MS2 run on RuGa2 in Fddd finished: calculated smallest direct gap = 1.122 eV
r²SCAN run on α-FeSi₂, biaxial ε_∥ = -1.6%, (001) plane finished: density of states within about 0.2 eV of the Fermi level = 0.357 states/eV per atom, mean Fermi velocity = 2.777 10⁵ m/s, energy relative to the unstrained cell = 8.370 meV/atom, mean in-plane stress, positive in tension = -7.101 GPa
HSE run on Cd₃HgSTe₃ in Pm, no. 6, external pressure of 1.5 GPa (remark: without LO-TO splitting) finished: highest zone-center phonon frequency = 256 cm⁻¹
GGA-PBEsol run on magnesium zinc sulfide (MgZn₂S₃) in I-4m2, no. 119, external pressure of 3 GPa finished: lowest optical phonon at the zone centre (negative if imaginary) = 79.28 cm⁻¹, mean lattice thermal conductivity at 300 K = 15.30 W/(m K), lattice thermal conductivity across the c axis at 300 K = 17.39 W/(m K), mean lattice thermal conductivity at 300 K with a single isotope of each element = 15.94 W/(m K)
PBEsol+DMFT run on VRh3 in Pm-3m, +0.75% uniaxial strain along [111] finished: calculated band gap = 0.00 eV
GGA-PBEsol run on CdIr₄Si₂Sr₄Tl in I4mm, no. 107 finished: elastic constant C33 = 55.27 GPa, elastic constant C44 = 25.00 GPa, Poisson's ratio (Hill average) = 0.226, longitudinal speed of sound in a polycrystal = 3.345 km/s, transverse speed of sound in a polycrystal = 1.989 km/s, elastic Debye temperature = 228.4 K
GGA-PBEsol run on molybdenum tungsten oxide (MoW₃O₁₂) in P4, no. 75 (remark: doubtful) finished: mean electron effective mass = 0.24 electron masses
optB88-vdW run on Ca2FeCo3Si2P2 in C2 finished: volume = 14.6 Å³ per atom
GGA-PBEsol run on WC-type NNb, strained +4.5% in shear between [11-20] and [1-100] (remark: doubtful) finished: electron-phonon coupling constant λ = 0.090, electrons' mean free path at 300 K = 26.54 nm [observed: unstrained NNb (phase not stated): electron–phonon coupling constant = 0.95 (femtosecond pump-probe reflectivity)]
WC run on intermetallic LiAg₂Al in Fm-3m, no. 225 finished: density of states within about 0.2 eV of the Fermi level = 0.270 states/eV per atom, mean Fermi velocity = 12.25 10⁵ m/s
r²SCAN run on Br₂Cl₂MgRb₂ in I4/mmm, no. 139 finished: mean electron effective mass = 0.38 electron masses
HSE run on SrMgScPt2 in I-4m2, on the lattice of SrMgTiPt2 finished: calculated band gap = 0.00 eV